crystal	case	theory	remark	result
InGaZnO4 quenched into the amorphous state at 270 K ps⁻¹	Zn atom (neighbours O at 1.98, 2.03, 2.07, 2.16 and 2.45 Å; nearest metal Ga at 2.91 Å; 2.51 Å from the defect) at interstitial H (charge +1; as a hydroxyl; nearest metals In at 2.5 Å, Zn at 2.5 Å, Zn at 2.7 Å, Zn at 2.7 Å and In at 2.7 Å)	DFT (r2SCAN)	such values missed their lab check; a learned potential made the glass	quadrupole coupling C_Q of ⁶⁷Zn -16.1 MHz; field-gradient asymmetry η 0.31
amorphous In-Ga-Zn oxide (In:Ga:Zn = 1:1:4)	Zn atom (bonded to 4 O; 3.53 Å from the defect) at interstitial H (charge +1; as a hydroxyl; nearest metals Zn at 2.5 Å, Zn at 2.5 Å, In at 2.6 Å, Zn at 2.7 Å and In at 2.7 Å)	LAK on r2SCAN geometries	such values missed their lab check; a learned potential made the glass; includes a lasting rearrangement of the glass	quadrupole coupling C_Q of ⁶⁷Zn 19.6 MHz
amorphous InZnO_x (In/Zn = 1/3)	Zn atom (bonded to 4 O; 3.75 Å from the defect) at an O vacancy holding two H (charge +2; as one H on metal and a hydroxyl; the missing O was bonded to 1 In and 3 Zn; nearest metals Zn at 2.0 Å, Zn at 2.3 Å, Zn at 2.4 Å, In at 2.4 Å and Zn at 3.2 Å)	DFT (r2SCAN)	such values missed their lab check; a learned potential made the glass	quadrupole coupling C_Q of ⁶⁷Zn -17.2 MHz; field-gradient asymmetry η 0.61
amorphous In-Zn oxide (In:Zn = 1:1)	Zn atom (bonded to 4 O; 3.52 Å from the defect) at an O vacancy holding one H (charge -1; as H on metal; the missing O was bonded to 3 In and 1 Zn; nearest metals In at 1.7 Å, In at 2.3 Å, In at 2.5 Å, In at 2.5 Å and Zn at 3.5 Å)	DFT (r2SCAN)	such values missed their lab check; a learned potential made the glass; it may ionize in a larger cell; metals trap two of the electrons, and in HSE06 such forms are almost never as stable as charge +1	quadrupole coupling C_Q of ⁶⁷Zn 24.5 MHz; field-gradient asymmetry η 0.71
amorphous In-Ga-Zn oxide (In:Ga:Zn = 3:1:1)	Zn atom (bonded to 4 O at 1.88 to 2.11 Å), defect-free, quenched sample 2	DFT (r2SCAN)	such values missed their lab check; a learned potential made the glass	quadrupole coupling C_Q of ⁶⁷Zn 25.1 MHz; field-gradient asymmetry η 0.60
amorphous InZnO_x (In/Zn = 1/5)	Zn atom (bonded to 4 O and 1 H; to 4 O without the defect; 1.91 Å from the defect) at interstitial H (charge -1; as H on metal; nearest metals Zn at 1.7 Å, Zn at 1.9 Å, Zn at 2.3 Å, Zn at 2.6 Å and Zn at 3.1 Å)	HSE06 on r2SCAN geometries	such values missed their lab check; a learned potential made the glass; usually not the lowest form at this charge	quadrupole coupling C_Q of ⁶⁷Zn -21.9 MHz
amorphous GaZnO_x (Ga/Zn = 1/2)	Zn atom (bonded to 4 O; 3.51 Å from the defect) at an O vacancy (charge +2; the missing O was bonded to 2 Ga and 2 Zn; nearest metals Ga at 2.1 Å, Zn at 2.4 Å, Zn at 2.8 Å, Ga at 3.0 Å and Zn at 3.4 Å)	LAK on r2SCAN geometries	such values missed their lab check; a learned potential made the glass; includes a lasting rearrangement of the glass	quadrupole coupling C_Q of ⁶⁷Zn 21.3 MHz
amorphous In-Ga-Zn-O (In:Ga:Zn = 1:1:2)	Zn atom (bonded to 4 O; 3.81 Å from the defect) at an O vacancy holding two H (charge +2; as one H on metal and a hydroxyl; the missing O was bonded to 3 In and 1 Zn; nearest metals Zn at 1.9 Å, In at 2.0 Å, In at 2.3 Å, In at 2.9 Å and Zn at 3.7 Å)	DFT (r2SCAN)	such values missed their lab check; a learned potential made the glass	quadrupole coupling C_Q of ⁶⁷Zn -29.3 MHz; field-gradient asymmetry η 0.69